First-principles data

According to r2SCAN+rVV10, Rb3InBi2 (Ibam) has a hole mass (along c) of 1.1 m_e, a hole mass (along a) of 1.5 m_e and a hole mass (along b) of 6.6 m_e.
At the DFT-HSE06 level, CsPbMgCl6 (P312) shows a sizes of the largest moments within atomic spheres (Pb) of 0.20 μB and a sizes of the largest moments within atomic spheres (Cl) of 0.11 μB.